Computed values

| crystal | space group | method | result |
|---|---|---|---|
| intermetallic Pt2ZnAl | I4/mmm | r2SCAN meta-GGA | real part of the dielectric constant at a wavelength of 633 nm -5.0; imaginary relative permittivity (2nk) at 633 nm 9.1 |
| C10H10S8 | P-1 | r2SCAN+rVV10 | atomic volume 13 Å³ per atom |
| potassium yttrium uranium telluride (K4Y3UTe8) | R-3m | HSE06 hybrid DFT | calculated energy gap 1.3 eV |
| manganese cobalt boride (MnCoB2) | Pmn21 | r2SCAN meta-GGA | partial DOS of Mn 3d states at EF per eV and Mn atom 0.37; partial DOS of Co 3d states at EF per eV and Co atom 0.58; partial DOS of B 2p states at EF per eV and B atom 0.064 |